Calculated properties

* Nb2Mo (I4/mmm), (103) face: r2SCAN workfunction 4.57 eV
* Sc4C2Br5 (C2/m): r2SCAN+rVV10 elongation of the crystal's equilibrium form 1.98, particle flatness (Wulff model) 1.189, relative area of the most exposed facet family in the Wulff construction 41 %, ⟨γ⟩_Wulff 0.37 J/m², energy of formation of a 5 nm nanocrystal -1.415 eV atom⁻¹, equilibrium morphology sphericity 0.79
* Bi4MgTe7 (P-3m1): the study of doping limits (r2SCAN+rVV10, against HSE06's band edges) n-type pinning energy below the CBM 0.298 eV, p-type Fermi-level pinning energy above the valence-band maximum 0.31 eV
* AgGaTeS (Cc), Fe_Ga: the study of a defect (r2SCAN+rVV10, against HSE06's band edges) ΔHf of the defect at EF = E_VBM + Eg/2 in its most favorable growth limit 0.49 eV